PBEsol run on La2InTe (space group Cmcm) finished: electronic DOS in a window of about ±0.2 eV centered on the Fermi energy = 0.772 states/eV per atom, polycrystalline shear modulus in the Voigt-Reuss-Hill approximation = 25.86 GPa, Young's modulus (Voigt–Reuss–Hill average) = 67.22 GPa, Poisson's ratio (Voigt–Reuss–Hill average) = 0.300, polycrystalline longitudinal sound velocity = 3.676 km s⁻¹, vt (polycrystal) = 1.966 km s⁻¹
PET-OMAD-S (machine-learned potential) run on Mg6Ir2Rh (space group P-3m1) finished: polycrystalline shear modulus in the Voigt-Reuss-Hill approximation = 45.66 GPa, Young's modulus (Voigt–Reuss–Hill average) = 117.2 GPa, elastic constant C11 = 174.4 GPa, elastic constant C12 = 72.85 GPa, elastic constant C13 = 38.92 GPa, elastic constant C33 = 166.1 GPa
r2SCAN run on AgCdAlS3 (space group Cm) finished: minimum optical phonon frequency ω_min at the Γ point (imaginary modes negative) = 37.55 cm⁻¹
optB88-vdW run on orthorhombic SrCuO2, under 2.5 GPa finished: volume = 14.4 Å^3/atom